m-hafnium oxide, pair made of interstitial H and interstitial H (H_{i}–H_{i}), net spin 1 μB at charge +1 and 0 μB at charge 0, in a metastable form at charge 0 by DD-r2SCAN (remark: one charge is never the lowest (negative U); a lower electronic state was found; the host also self-traps holes; such values missed their lab check) => vertical emission energy if radiative (hole capture at charge 0) 5.19 eV
silicon-I, interstitial H (H_{i}), net spin 1 μB at charge 0 and 0 μB at charge -1, in a metastable form at charge 0 by HSE06 hybrid DFT (remark: one charge is never the lowest (negative U); such energies were too low in their lab check) => vertical emission energy if radiative (electron capture at charge 0) 0.50 eV, vertical photoionization energy (electron release from charge -1) 0.80 eV, vertical emission energy if radiative (hole capture at charge -1) 0.34 eV, vertical photoionization energy (hole release from charge 0) 0.64 eV
zincblende GeSi, pair made of a Ga atom occupying a Si lattice site and a Si monovacancy (GaSi–VSi), an ordered alloy, net spin 0 μB at charge +1 and 1 μB at charge 0 by HSE06 hybrid DFT (remark: the same atoms are lower as another defect; such energies were too low in their lab check) => vertical emission energy if radiative (electron capture at charge +1) 0.86 eV, vertical photoionization energy (hole release from charge +1) 0.23 eV
4H-silicon carbide in P63mc, silicon divacancy (VSi–VSi), on the hexagonal site of Si and the quasi-cubic site of Si, net spin 6 μB at charge -2 and 5 μB at charge -3, in a metastable form at charge -2 and -3 by r2SCAN meta-GGA (remark: the same atoms are lower as another defect; the pair isn't bound at some charges; such energies were too low in their lab check) => vertical emission energy if radiative (electron capture at charge -2) 0.08 eV, vertical photoionization energy (electron release from charge -3) 0.59 eV, vertical emission energy if radiative (hole capture at charge -3) 2.02 eV, vertical photoionization energy (hole release from charge -2) 2.53 eV
wurtzite aluminum nitride in P63mc, pair made of a Be atom occupying an Al lattice site and an Al monovacancy (BeAl–VAl), net spin 0 μB at charge 0 and 1 μB at charge -1 by HSE06 hybrid DFT (remark: the spin is unsure; may be a broken-symmetry spin state; such energies were too low in their lab check) => vertical emission energy if radiative (electron capture at charge 0) 3.52 eV, vertical photoionization energy (electron release from charge -1) 4.76 eV, vertical emission energy if radiative (hole capture at charge -1) 0.84 eV, vertical photoionization energy (hole release from charge 0) 2.07 eV
InGaZnO4 (IGZO) in P2/m, pair made of interstitial F and interstitial H (F_{i}–H_{i}), with its cations ordered, net spin 2 μB at charge +2 and 1 μB at charge +1 by HISS (remark: the same atoms are lower as another defect; such values missed their lab check) => vertical emission energy if radiative (electron capture at charge +2) 2.12 eV, vertical photoionization energy (hole release from charge +2) 1.92 eV
hexagonal gallium nitride, Ga monovacancy (VGa), net spin 2 μB at charge -1 and 1 μB at charge -2 by HSE06 hybrid DFT (remark: such energies were too low in their lab check) => vertical emission energy if radiative (electron capture at charge -1) 0.81 eV, vertical photoionization energy (electron release from charge -2) 1.91 eV, vertical emission energy if radiative (hole capture at charge -2) 1.31 eV, vertical photoionization energy (hole release from charge -1) 2.40 eV
β-Ga2O3 in C2/m, Hg on Ga's site, on the Ga site with 6 O neighbours at a mean 2.00 Å, net spin 2 μB at charge +1 and 1 μB at charge 0 by HISS (remark: such values missed their lab check) => vertical emission energy if radiative (electron capture at charge +1) 2.90 eV, vertical photoionization energy (electron release from charge 0) 4.76 eV
β-Si3N4 in P63/m, interstitial Ir, net spin 1 μB at charge -2 and 0 μB at charge -3, in a metastable form at charge -2 by r2SCAN meta-GGA (remark: one charge is never the lowest (negative U); such energies were too low in their lab check) => vertical emission energy if radiative (electron capture at charge -2) 0.56 eV, vertical photoionization energy (electron release from charge -3) 2.74 eV, vertical emission energy if radiative (hole capture at charge -3) 2.25 eV, vertical photoionization energy (hole release from charge -2) 4.43 eV
Si2N2O (disilicon dinitride oxide) in Cmc21, Zn atom occupying a Si lattice site (ZnSi), net spin 2 μB at charge 0 and 1 μB at charge -1, in a metastable form at charge -1 by DD-r2SCAN (remark: such values missed their lab check) => vertical emission energy if radiative (electron capture at charge 0) 4.79 eV, vertical photoionization energy (electron release from charge -1) 6.89 eV, vertical emission energy if radiative (hole capture at charge -1) 1.16 eV, vertical photoionization energy (hole release from charge 0) 3.26 eV
alpha-quartz silica, interstitial Ag (Ag_{i}), net spin 1 μB at charge 0 and 0 μB at charge -1, in a metastable form at charge 0 by HISS (remark: one charge is never the lowest (negative U); such values missed their lab check) => vertical emission energy if radiative (electron capture at charge 0) 2.99 eV, vertical photoionization energy (electron release from charge -1) 5.45 eV, vertical emission energy if radiative (hole capture at charge -1) 3.52 eV, vertical photoionization energy (hole release from charge 0) 5.99 eV
α-alumina, Fe atom occupying an Al lattice site (FeAl), net spin 3 μB at charge +2 and 2 μB at charge +1 by HSE06 hybrid DFT (remark: such energies were too low in their lab check) => vertical emission energy if radiative (electron capture at charge +2) 6.64 eV, vertical photoionization energy (hole release from charge +2) 1.47 eV
monoclinic ZrO2 in P21/c, Cr on Zr's site, net spin 1 μB at charge +1 and 2 μB at charge 0 by DD-r2SCAN (remark: such values missed their lab check) => vertical emission energy if radiative (electron capture at charge +1) 3.65 eV